## a-In-Zn-O (cation ratio In:Zn = 2:1), O atom (neighbours In at 2.08 Å (which has 5 O), In at 2.15 Å (6 O), In at 2.19 Å (6 O), In at 2.23 Å (6 O)), quenched sample no. 4, free of defects, convolved with a 1 eV broadening function, energies calibrated on the observed peak of ZnO
r²SCAN with half a core hole results
remark: not checked against measurements; a learned potential made the glass
maximum cross-section σ_max of the 1st of 2 O K-edge absorption peaks: 1.22 Mb
peak absorption cross section at the oxygen K edge (2nd peak out of 2): 0.88 Mb

## encounter complex in the gas-phase protolytic reaction of Mo(OH)3Cl2 with H2O yielding Mo(OH)4Cl and HCl, doublet spin state
ωB97X-D3(BJ) results
entropy relative to the separated reactants at 298 K and 1 bar: -137.2 J/(mol K)
Hirshfeld partial charge summed over the first reactant's atoms: -0.17 e
sum of atomic spin populations over the first reactant: 0.99

## the aqueous cleavage of the Si-O bond of SiH2(GeH3)-OH (a cluster model of SiGe) by HF2⁻, 3 further explicit waters, etchant at 1 mol/L, associative path
r²SCAN-D4/SMD//B3LYP-D4 results
remark: this method missed its lab check; the change with temperature is unreliable; rough, as its top isn't a saddle
base-10 logarithm of the per-bond Eyring rate in s⁻¹ at 80 °C and an etchant concentration of 1 mol L⁻¹: 4.5

## BH3 on the (0001) surface of ruthenium precovered with 23.6 boron atoms per nm², in-plane cell area 1.02 nm²
RPBE//rev-vdW-DF2 results
remark: the same calculation in rev-vdW-DF2 missed its lab check on clean surfaces; the surface itself rearranges; the layer rearranges into a lower form than its reference; the search may have missed a lower arrangement of the layer
chemisorption or physisorption energy (negative if bound): -1.47 eV
E_ads − E_ads(clean surface), positive if weaker: 0.90 eV